DFT results

ωB97X-D3(BJ) predicts that the gas-phase protolysis AlCl3 + CH3SH → Al(CH3S)Cl2 + HCl has a Al-S distance (new bond in the first product) of 2.14 Å, a Al-S Mayer bond order (new bond in the first product) of 1.31, a Hirshfeld charge on the Al in the first product of 0.49 e, a H-Cl distance (new bond in the second product) of 1.28 Å and a H-Cl Mayer bond order (new bond in the second product) of 0.99.